First-principles data

amorphous SiO2 with 4.1 Si-CH3 per nm², N atom (in a molecule with no bond to the surface; bonded to 2 C and Si; one of 2 alike) of intact adsorbed SiH2(NEt2)2, coverage 0.69 per nm² | HSE06 ΔSCF on r2SCAN+rVV10 geometries (remark: its lab check passed, but had no case like this; one small patch, and a learned potential made the glass) | N 1s core-electron binding energy (CEBE) from the adsorbate-free substrate's vacuum level on a scale anchored to one measured line: 402.61 eV
amorphous Si3N4 with 4.3 NH2 and 4.3 NH per nm², surface N atom (bonded to 3 Si; 3.6 Å below the adsorbate-free surface's top heavy atom) beside reacted MeSO3H (split into CH3O3S (on Si) and H (on N)), coverage 0.86 per nm² | PBEsol ΔSCF on r2SCAN+rVV10 geometries (remark: its lab check passed, but had no case like this; one small patch, and a learned potential made the glass; the surface is metastable, as it has a lower form; other products may be lower) | N 1s core-electron binding energy (CEBE) from the adsorbate-free substrate's vacuum level on a scale anchored to one measured line: 401.30 eV | N 1s relative binding energy (substrate line set to zero): 0.14 eV
gaseous (dimethylamino)silane (SiH3(NMe2)), N atom (bonded to 2 C and Si), isolated-molecule calculation | r2SCAN ΔSCF on r2SCAN+rVV10 geometries | N 1s core ionization energy (vacuum-level reference, calibrated using one measured peak): 404.34 eV | N 1s binding energy shift relative to N bonded to 3 H in gas-phase NH3: -1.18 eV | initial-state contribution to the nitrogen 1s chemical shift from nitrogen with 3 bonded hydrogen neighbours in NH3 vapour: 0.30 eV | electronic relaxation part of the nitrogen 1s XPS shift, referenced to N attached to 3 H in NH3 vapour: -1.48 eV
silicon (100) surface (2×1) whose dimers each carry one hydrogen atom and one NH2 group, with all the groups on the same side of the row, surface N atom (bonded to 2 H and Si, and to In of the adsorbate; donating an H bond to N; 0.1 Å below the adsorbate-free surface's top heavy atom) beside intact adsorbed InMe3, at a coverage of 0.85/nm² | PBEsol ΔSCF on r2SCAN+rVV10 geometries (remark: its lab check passed, but had no case like this) | N 1s core-electron binding energy (CEBE) from the adsorbate-free substrate's vacuum level on a scale anchored to one measured line: 402.77 eV
Si-terminated bare CoSi2(111) surface (outermost trilayer Si-Co-Si), N atom (bonded to 2 C and Sn, and to Si of the surface; N-C 1.48 to 1.49 Å, N-Sn 2.33 Å, N-surface Si 1.94 Å) of intact adsorbed Sn(NMe2)4, at a coverage of 0.91/nm² | PBEsol ΔSCF on r2SCAN+rVV10 geometries (remark: its lab check passed, but had no case like this; partly dissociated, with a bond stretched by over 18%; at best metastable, as a reacted form is lower) | EB(N 1s) (EF = 0, calibrated to one experimental line): 399.33 eV
bare wurtzite ZnO(10-10), N atom (in C2H6N; bonded to 2 C, and to 2 Zn of the surface; one of 2 alike) of the adsorbed product of the step Hf(NMe2)3* → Hf(NMe2)2* + NMe2* (earlier: Hf(NMe2)4 dissociates at its bond to NMe2), coverage 0.75 per nm² | r2SCAN ΔSCF on r2SCAN+rVV10 geometries (remark: its lab check passed, but had no case like this; the product may have lower forms) | N 1s core-electron binding energy (CEBE) from the adsorbate-free substrate's vacuum level on a scale anchored to one measured line: 403.56 eV
amorphous Si2N2O with 1.7 NH2, 3.4 OH and 3.4 NH per nm², surface N atom (bonded to 2 H, and to C of the adsorbate; accepting an H bond from O; 0.3 Å below the adsorbate-free surface's top heavy atom) beside reacted MeCHO (turned into C2H6NO (with NH2 from the slab, on Si)), at a coverage of 0.85/nm² | r2SCAN ΔSCF on r2SCAN+rVV10 geometries (remark: its lab check passed, but had no case like this; one small patch, and a learned potential made the glass; the surface is metastable, as it has a lower form; other products may be lower) | N 1s core-electron binding energy (CEBE) from the adsorbate-free substrate's vacuum level on a scale anchored to one measured line: 404.17 eV | N 1s relative binding energy (substrate line set to zero): 1.97 eV | N 1s BE shift from the substrate line (initial-state part only): 1.05 eV | relaxation contribution to the N 1s chemical shift with respect to the substrate peak: 0.92 eV
Ir(111), with a quarter layer of O in fcc hollows (2×2), N atom (bonded to H and 2 C, and to Ir of the surface) of intact adsorbed pyrrole, coverage 0.98 per nm² | PBEsol ΔSCF on r2SCAN+rVV10 geometries (remark: its lab check passed, but had no case like this; a bond of the surface opens) | EB(N 1s) (EF = 0, calibrated to one experimental line): 399.62 eV